Crystal  Symmetry  System  Functional  Remark  Result
stack of HfO$_2$ (monoclinic, (010) orientation) between TiN(001) electrodes with its oxygen content raised by 3.7 atoms/nm²  -  Ti atom (bonded to 1 C at 1.88 Å and 5 N at 2.10 to 2.44 Å; bonded to the added C; 0.3 Å outside the electrode's outer plane) at C on O's site (2.2 Å into the monoclinic HfO2(010) from the electrode's outer plane) in a stack  LAK ΔSCF on r2SCAN geometries  atoms' shifts narrowly missed their lab check; one small model of the interface  core-level Ti 2p binding-energy shift (relative to the same atom without the defect) -0.41 eV
anatase titanium(IV) oxide  I4$_1$/amd  (F$_{\mathrm{O}}$ + N$_{\mathrm{O}}$) complex, charge 0, atom: Ti with 4 O at 1.82 to 2.09 Å, 1 N at 1.91 Å and 1 F at 2.08 Å, 1.9 Å from the defect  r2SCAN ΔSCF  such values missed their lab check, which had only other elements  core-level Ti 2p binding-energy shift (relative to the perfect crystal) -0.69 eV; initial-state part of the Ti 2p shift (relative to the perfect crystal) -0.61 eV; final-state (screening) part of the Ti 2p shift (relative to the perfect crystal) -0.08 eV